Simulation summary

GGA-PBEsol run on CaW2O6 in P-31m, #162 finished: reflectance R at λ = 589 nm = 8.410 %, index of refraction at 589 nm = 1.817, Im(ñ) at 589 nm = 0.022, index of refraction at 193 nm = 1.864, Im(ñ) at 193 nm = 0.631
r2SCAN meta-GGA run on SrPd3Li2 in P6/mmm finished: reflectance R at λ = 589 nm = 54.12 %, index of refraction at 589 nm = 2.354, Im(ñ) at 589 nm = 3.046, index of refraction at 193 nm = 0.923, Im(ñ) at 193 nm = 1.547
GGA-PBEsol run on CsAgBr2F in I4/mmm, #139 finished: reflectance R at λ = 589 nm = 10.18 %, index of refraction at 589 nm = 1.247, Im(ñ) at 589 nm = 0.710, index of refraction at 193 nm = 2.078, Im(ñ) at 193 nm = 0.444, lowest zone-center optical phonon frequency (negative if imaginary) = -43.02 1/cm
r2SCAN-L run on InSc2CSn in P4/mmm, #123 finished: reflectance R at λ = 589 nm = 53.63 %, index of refraction at 589 nm = 3.477, Im(ñ) at 589 nm = 3.154, index of refraction at 193 nm = 1.185, Im(ñ) at 193 nm = 2.000
r2SCAN meta-GGA run on Hf2OF5 in Immm, #71 finished: reflectance R at λ = 589 nm = 3.509 %, index of refraction at 589 nm = 0.746, Im(ñ) at 589 nm = 0.209, index of refraction at 193 nm = 1.816, Im(ñ) at 193 nm = 0.235
MS-PBEl run on Pd4Au5 in C2/m, #12 finished: reflectance R at λ = 589 nm = 63.93 %, index of refraction at 193 nm = 1.524, Im(ñ) at 193 nm = 1.503
DFT-LDA run on Ti6Bi2P in P-62m, #189 finished: reflectance R at λ = 589 nm = 47.88 %, index of refraction at 589 nm = 3.056, Im(ñ) at 589 nm = 2.646, index of refraction at 193 nm = 1.361, Im(ñ) at 193 nm = 2.418
GGA-PBEsol run on Ga3AlNSb3 in R3m, #160, at the lattice parameters of Ga3AlNAs3 finished: reflectance R at λ = 589 nm = 33.18 %, index of refraction at 589 nm = 3.630, Im(ñ) at 589 nm = 0.542, index of refraction at 193 nm = 1.148, Im(ñ) at 193 nm = 2.553
MS-PBEl run on CsInBiH in P3m1 finished: reflectance R at λ = 589 nm = 35.62 %, index of refraction at 589 nm = 3.593, Im(ñ) at 589 nm = 1.108, index of refraction at 193 nm = 0.634, Im(ñ) at 193 nm = 1.464
BEEF-vdW run on TiAlO3 in Pnma, #62, +4.5% equibiaxial strain in (001) finished: reflectance R at λ = 589 nm = 13.04 %, index of refraction at 589 nm = 1.994, Im(ñ) at 589 nm = 0.456, index of refraction at 193 nm = 2.307, Im(ñ) at 193 nm = 1.639
HSE06 hybrid DFT run on K2PdSe2 in Cmc21, #36 (remark: doubtful) finished: reflectance R at λ = 589 nm = 20.93 %, Im(ñ) at 589 nm = 0.000
GGA-PBEsol run on La2Pt4InSi3 in P-4m2, #115 finished: reflectance R at λ = 589 nm = 44.83 %, index of refraction at 589 nm = 2.642, Im(ñ) at 589 nm = 2.427, index of refraction at 193 nm = 1.809, Im(ñ) at 193 nm = 2.147